Simulation summary

1. Al7BN8 (space group Cm), Pd on Al's site, an ordered alloy, on the 4b site with 4 N neighbours at a mean 1.90 Å: r²SCAN Pd–N nearest-neighbour bond length for charge +3 2.05 Å, Pd displacement from the ideal lattice site, charge state +3 0.33 Å, Pd–N nearest-neighbour bond length for charge +2 2.10 Å, Pd displacement from the ideal lattice site, charge state +2 0.36 Å, Pd–N nearest-neighbour bond length for charge +1 2.03 Å, Pd displacement from the ideal lattice site, charge state +1 0.29 Å